Computed values

bare Ir(111) substrate, ordered monolayer of the phosphonic acid C12H27O3P (R-PO(OH)2 → RPO3* + H2, R = dodecyl), surface density 4.49 molecules per nm², 2 in each cell by BEEF-vdW on rev-vdW-DF2 geometries (remark: not checked against measurements) => work function of the uncoated surface 5.72 eV